Calculated properties

With r2SCAN, we obtain for K-doped m-ZrO2 (P21/c), 6.25 cat% K, with 4.69% compensating O vacancies (σ = 0, single SQS configuration, Zr30K2O61) (remark: not checked against measurements) an average high-frequency dielectric constant ε_∞ of 4.69.
Calculations on the reaction O-SiH2(NEt2)* + NH2 → O-SiH2(NEtCHMe)* + NH3 (hydrogen abstraction by a radical; following O-H* + SiH2(NEt2)2 → O-SiH2(NEt2)* + HNEt2; the grafted Si is bonded to one O of the surface) on (101) surface of α-cristobalite SiO2 with 4.9 Q³ silanols per nm² (simulation cell of area 1.63 nm²) with HSE06-D3(BJ)//r2SCAN+rVV10 (remark: not checked against measurements; depends by tenths of an eV on whether the radical is hydrogen-bonded; depends on whether the radical takes a hydrogen bond) yield an activation energy from the adsorbed state of 0.14 eV, an E_TS relative to the separated reactants of 0.02 eV, an E_a,rev (from adsorbed products) of 0.87 eV and an overall energy barrier including desorption (largest rise from any state to a subsequent one) of 0.16 eV.
With r2SCAN with semicore states, we obtain for an O atom (bonded to 1 In, 1 Ga and 1 Zn at 1.85 to 2.10 Å) in low-density amorphous InGaZnO4 (5.53 g/cm³) (pristine structure from quench run 3) (remark: such values missed their lab check; a learned potential made the glass) a ¹⁷O QCC (C_Q) of 5.54 MHz.
With ωB97M(2)//PBE0-D3(BJ), we obtain for the gas-phase reaction LaH3 + NH3 → LaH2(NH2) + H2 (remark: not checked against measurements) a ΔH_rxn at 298 K of -108.5 kJ/mol.
With rev-vdW-DF2, we obtain for substitutional defect La_W in an unsupported 2H-WS2 sheet one monolayer thick (remark: such values missed their lab check) a (-/2-) double acceptor level above the valence band of 1.84 eV, a (-/2-) double acceptor level below the conduction band of 0.03 eV and a Fermi-level position of the -1/-2 charge-state transition, with the vacuum level as zero of -4.09 eV.
With ωB97M-V//r2SCAN+rVV10, we obtain for BF3 on unpassivated MgO(100) (not dissociated, surface concentration 0.71E14 cm-2) (remark: not checked against measurements) an energy of adsorption, negative when adsorption is favorable of -2.25 eV.
Calculations on the gas-phase reaction HfCp2(OiPr)2 → HfCp2(OH)(OiPr) + propene with transition-state theory on ωB97M(2)//PBE0-D3(BJ) (remark: not checked against measurements) yield a log10[k∞(200 °C)/s⁻¹] of -15.4, a log10[k∞(300 °C)/s⁻¹] of -10.3 and a log10[k∞(400 °C)/s⁻¹] of -6.6.
With ωB97X-D3(BJ), we obtain for gaseous SiEtCl2⁺ (singlet, cation of: dichloro(ethyl)silicon) a q_Hirshfeld(Si) of 0.64 e, a charge on the ethyl moiety from Hirshfeld population analysis of 0.18 e and a per-atom Cl Hirshfeld charge of 0.09 e.
Calculations on an O atom (bonded to 2 In, 1 Ga and 1 Zn; 3.28 Å from the defect) at an O vacancy (charge 0; the missing O was bonded to 1 In and 2 Ga; nearest metals Ga at 1.4 Å, In at 1.7 Å, Ga at 2.9 Å, Zn at 3.3 Å and Ga at 3.4 Å) in amorphous multicomponent oxide with In, Ga and Zn cations in a mole ratio of 1:2:1 with r2SCAN (remark: not checked against measurements; a learned potential made the glass; with the core hole its sign may differ) yield a ΔE_B(O 1s, initial state) with respect to the pristine-film O average of -0.04 eV and an initial-state ΔBE(O 1s) vs. the same atom without the defect of -0.26 eV.
Calculations on the reaction Si-H + HF → Si-F + H2 of one molecule with one Si-H bond in hydrogenated amorphous silicon carbonitride (SiCN:H) with 39% H (modelled as Si36N22C28H54) (at one 1.5 Å bond picked for a low product, with the attacked Si bonded to 1 H, 2 N and 1 C, and the leaving H to 1 Si) with r2SCAN+rVV10 (remark: the glass is a bond-switching model) yield a calculated zone-center band gap of the bare supercell before adding the molecule of 3.94 eV, a calculated cell bandgap at the Γ point with the molecule adjacent, prior to reaction of 3.99 eV, a calculated E_g(Γ) at the transition state of 3.98 eV and a calculated band gap E_g of the simulation cell (Γ point, product) of 3.96 eV.
With PBE0-D3(BJ), we obtain for gaseous GaPh3 a molecular dipole of 0.01 D, a HOMO energy, E_HOMO of -7.22 eV, a calculated E_gap (HOMO-LUMO) of 5.64 eV, an E_ZPE of 715.1 kJ/mol, a S° at T = 298 K of 535 J/(mol K) and a harmonic frequency of the strongest IR band of 1120 1/cm.
With RPBE-D3//r2SCAN+rVV10, we obtain for SiH2(NHtBu)2 adsorbed on bare monoclinic HfO2(-111) (coverage 0.76 per nm², reacted: split into SiC4H12N (on Hf and O) and C4H10N (on Hf), 1 Si-N bond opened) (remark: not checked against measurements; other products may be lower) an E_ads for reactive adsorption from the gas phase (negative if exothermic) of -2.18 eV.
With scalar-relativistic r2SCAN, we obtain for a pair of neutral Kr and Hg atoms in vacuum (lowest electronic state found, head-on collision, vs. center-of-mass energy) (remark: not checked against measurements) a distance of closest approach r_0 at E = 1000 eV of 0.713 Å and a distance of closest approach r_0 at E = 3000 eV of 0.519 Å.
Calculations on an O atom (bonded to 3 In; to 2 In and 2 Zn without the defect; 3.49 Å from the defect) at interstitial H (charge -1; as a hydroxyl; nearest metals Zn at 2.3 Å, Zn at 2.3 Å, Zn at 2.5 Å, In at 2.6 Å and Ga at 2.7 Å) in amorphous multicomponent oxide with In, Ga and Zn cations in a mole ratio of 5:1:6 with r2SCAN (remark: such values missed their lab check; a learned potential made the glass; it may ionize in a larger cell; metals trap two of the electrons, and in HSE06 such forms are almost never as stable as charge +1; includes a lasting rearrangement of the glass) yield a ¹⁷O QCC (C_Q) of 3.96 MHz and an asymmetry parameter η of the electric field gradient tensor of 0.62.
With LAK on r2SCAN geometries, we obtain for a Ga atom (bonded to 5 O; 2.86 Å from the defect) at interstitial H (charge +1; as a hydroxyl; nearest metals In at 2.8 Å, Ga at 2.9 Å, In at 2.9 Å, In at 3.1 Å and In at 3.1 Å) in amorphous indium-gallium oxide (3:1 In:Ga) (remark: such values missed their lab check; a learned potential made the glass; includes a lasting rearrangement of the glass) a ⁷¹Ga C_Q of 7.5 MHz.
With HSE06 on r2SCAN+rVV10 geometries, we obtain for rock salt AlN with Zn on 16.7% of the cation sites and V on 8.33% of the cation sites (stress-free, one quasi-random Al36Zn8V4N48 cell) (remark: this method missed its lab check) a calculated band-gap energy (counting any defect levels) of 1.36 eV.
With r2SCAN, we obtain for amorphous In_14W_1O_x (remark: a learned potential made the glass; not checked against measurements) a mean net Bader charge of In of 1.94 e, a mean net Bader charge of W of 3.09 e and a mean net Bader charge of O of -1.26 e.
With PBE0-D3(BJ)//ωB97X-D3(BJ), we obtain for the gas-phase dissociation GeH2(NMe3) → GeH2 + NMe3 (remark: not checked against measurements) a D_0 of 1.21 eV.
Calculations on a short-circuited Ru(0001)/Hf0.5Zr0.5O2(111)/Ru(0001) capacitor with a polar Pca2_1 film (6 cation planes thick, ordered alloy, hcp Ru strained to fit the film, abrupt single-domain model, polarization counted from cubic fluorite, with 1 O removed for each outermost cation at its top interface, polarized away from the top interface) with LDA on r2SCAN+rVV10 geometries (remark: not checked against measurements) yield a through-thickness electric field in the film (positive along P, negative against it) of 2.5 MV/cm.
Calculations on cod adsorbed on Al/Ir-terminated IrAl(110) (cod: 1,5-cyclooctadiene) with RPBE//rev-vdW-DF2 (remark: the same calculation in rev-vdW-DF2 missed its lab check) yield an E_ad (negative = bound) of -0.12 eV and a ΔE_form (ref. CH4(g) and H2(g)) of 9.17 eV.
With rev-vdW-DF2, we obtain for AlCpCl adsorbed on Al-terminated Al3Ti(110) (remark: this method missed its lab check) a formation energy ΔE_f with respect to solid aluminum and gaseous CH4, HCl and H2 of 3.08 eV.
Calculations on the reaction Zn(C2H5)* → Zn* + C2H5* on Ir(111) with optB88-vdW//rev-vdW-DF2 (remark: this method puts whole depositions too far uphill) yield an energy of reaction with all species adsorbed separately of -0.20 eV.
With binary-encounter-Bethe (BEB) theory on Hartree-Fock orbitals with an ωB97M-V threshold, we obtain for gaseous PCl4 (name: phosphorus tetrachloride) (remark: not checked against measurements) an electron collisional ionisation rate coefficient in a Maxwellian plasma with kT_e = 2 eV of 2.8e-16 m³/s, an electron collisional ionisation rate coefficient in a Maxwellian plasma with kT_e = 3 eV of 2.4e-15 m³/s, an electron collisional ionisation rate coefficient in a Maxwellian plasma with kT_e = 5 eV of 1.8e-14 m³/s and an electron collisional ionisation rate coefficient in a Maxwellian plasma with kT_e = 10 eV of 9.8e-14 m³/s.
Calculations on gaseous AsI (name: arsenic monoiodide) with binary-encounter-Bethe (BEB) theory on Hartree-Fock orbitals with an ωB97M-V threshold (remark: not checked against measurements) yield an electron-impact TICS at 70 eV of 9.38 Å², an electron-impact TICS at 100 eV of 8.46 Å², an electron-impact TICS at 200 eV of 6.03 Å², an electron-impact TICS at 500 eV of 3.26 Å² and an electron-impact TICS at 1000 eV of 1.91 Å².
Calculations on cerium-doped ZrO2, monoclinic P21/c polymorph, 6.25% cation-site doping (polar-phase (001) in-plane lattice, ε_∥ = -1%, this phase in its lowest-energy epitaxial orientation, single quasirandom Zr30Ce2O64 supercell) with HSE06 on r2SCAN+rVV10 geometries (remark: not checked against measurements) yield an energy difference from the polar Pca2_1 film, E − E_film(Pca2_1) of -37.7 meV per formula unit.
With r2SCAN-D4//PBE0-D3(BJ), we obtain for the gas-phase reaction GaMe3(py) → GaMe3 + pyridine (py: pyridine) (remark: this method missed its lab check) a bond dissociation enthalpy (BDE) at 298 K of 79.7 kJ/mol.
With ωB97M-V//ωB97X-D3(BJ), we obtain for gaseous CoCp(CO)(N2) (name: carbonyl(cyclopentadienyl)(dinitrogen)cobalt) (remark: spin-contaminated; the ion is at best metastable) a Co 3d character of the added electron's orbital in the geometry-optimised anion of 87 %, a Co 4s character of the added electron's orbital in the geometry-optimised anion of 8 % and an excess-electron orbital RMS radius (optimised anion) of 1.1 Å.
Calculations on the gas-phase oxidative addition Ru(CO)4 + SiH2Cl2 → Ru(SiH2Cl)Cl(CO)4 with CCSD(T)//ωB97X-D3(BJ) (remark: the same calculation in ωB97M-V missed its lab check on transition metals' reaction enthalpies) yield a Δ_rH(298 K) of -97.8 kJ/mol.
Calculations on the decomposition of adsorbed Ru(acac)(CO)2 to adsorbed Ru(CO)2 and adsorbed acetylacetonate on the (0001) surface of ruthenium (acac: acetylacetonate) with optB88-vdW//rev-vdW-DF2 (remark: the same calculation in rev-vdW-DF2 missed its lab check) yield an activation barrier relative to the adsorbed reactant of 0.93 eV.
With HSE06 on r2SCAN geometries, we obtain for an O atom (bonded to 2 In and 1 Zn; to 2 In and 2 Zn without the defect; 2.16 Å from the defect) at an O vacancy (charge +2; the missing O was bonded to 3 In; nearest metals In at 1.9 Å, In at 2.1 Å, In at 2.6 Å, Zn at 2.9 Å and Zn at 3.3 Å) in amorphous indium-zinc oxide (1:1 In:Zn) (remark: such values missed their lab check; a learned potential made the glass) a ¹⁷O QCC (C_Q) of 5.85 MHz.
With harmonic transition-state theory on rev-vdW-DF2, we obtain for SiH3Br* dissociation to SiH3* + Br* at the (110) surface of molybdenum (remark: this method missed its lab check on barriers; it probably has a faster way to split; no saddle, as the path falls straight to the products) a log10 of the forward rate coefficient in s⁻¹ at 200 °C of 11.5, a log10 of the forward rate coefficient in s⁻¹ at 300 °C of 11.7, a log10 of the forward rate coefficient in s⁻¹ at 400 °C of 11.8, a log10 of the reverse reaction rate per site in s⁻¹ at unit coverages and 300 °C of 1.2 and a log10 of the reaction probability per incident gas molecule at 300 °C of 0.0.
Calculations on Co diffusing by the vacancy mechanism in MoN [Pnma, orthorhombic] (replacing molybdenum, paired with a molybdenum vacancy, with b < c < a) with optB86b-vdW on r2SCAN geometries (remark: not checked against measurements; the perfect host can distort, which makes this less sure; activation energies built on it missed their lab check) yield a migration energy along [010] of 2.22 eV, an upper bound on the migration barrier within the (100) plane of 2.72 eV and a highest transition-state energy among the impurity hops, referenced to the ground-state impurity–vacancy complex of 0.94 eV.